the gas-phase DEA reaction COS + e⁻ → CO + S⁻ was studied in ωB97M-V//ωB97X-D3(BJ) (remark: not checked against measurements), where its Eth (thermochemical, 0 K) equals 1.07 eV.

The aluminum–fluorine complex (Al_{Zr}–F_{O}) in monoclinic ZrO₂ (charge 0, on the O site with 3 Zr at 2.05 to 2.16 Å) was studied in r2SCAN, where its average net Bader charge of 2 oxygen atoms at a distance of 3.8 Å from the defect centre equals -1.33 e, its q_Bader(O) for one atom 5.2 Å from the defect center equals -1.35 e and its q_Bader(O) for one atom 5.3 Å from the defect center equals -1.31 e.

Within r2SCAN, a Ga atom (bonded to 4 O at 1.79 to 1.92 Å) in low-density a-InGaZnO₄ (ρ = 5.53 g/cm³) (defect-free, quenched sample 6) (remark: such values missed their lab check; a learned potential made the glass) is found to have a nuclear quadrupole coupling constant C_Q of ⁷¹Ga of -23.5 MHz and an asymmetry parameter η of the electric field gradient tensor of 0.52.

near-interface regular oxygen atom, a-HfO₂ on a-InGaZnO₄ (1.4 Å into the amorphous InGaZnO4 from interface 1, total charge +1, reaction: O-H → H on another O, sought towards the channel's middle) was studied in HSE06 (remark: one path at one site in one model; not checked against measurements), where its barrier for the forward reaction equals 0.46 eV.

an antipolar Pbca HfO₂ (100) slab in vacuum (6 cation layers) (indexed on a 10.0 × 5.2 × 5.0 Å cell, with 1 H2O taken up on each face per 26 Å² cell) was studied in one-shot HSE06 on r2SCAN+rVV10 orbitals and geometries (remark: this method missed its lab check; sensitive to the arrangement of H; the k-mesh can miss a band edge), where its ionisation energy from the bulk band edge (mean of both faces) equals 7.83 eV.

the intermediate in the aqueous cleavage of the Si-H bond of Si(SiH3)3-H (a cluster model of silicon) by F⁻ with NH4⁺ (3 further explicit waters, etchant at 1 mol/L, its parts already together, associative path; at this point: adduct) was studied in B3LYP-D4/C-PCM, where its d(Si–H) for the bond to the leaving group equals 1.492 Å, its d(Si–F) of the new bond equals 1.919 Å and its angle θ between the newly formed bond and the bond to the leaving group (LG) equals 86 degrees.

the reaction SiCl₄(g) + e⁻ → SiCl₃⁺(g) + Cl(g) + 2e⁻ was studied in CCSD(T)//ωB97X-D3(BJ) (remark: not checked against measurements), where its Eth (thermochemical, 0 K) equals 12.52 eV.

Within PBEsol, a carbon interstitial (Cᵢ) in cubic Al₂La (space group Fd-3m) (remark: not checked against measurements) is found to have a relative formation energy of C (most stable site = 0) under extreme Al-rich conditions, at which a native defect forms at no energy cost of 0.00 eV, a relative formation energy of C (most stable site = 0) under extreme La-rich conditions, at which a native defect forms at no energy cost of 0.00 eV and a defect formation energy relative to the lowest-energy C site, with chemical potentials halfway between their extremes of 0.00 eV.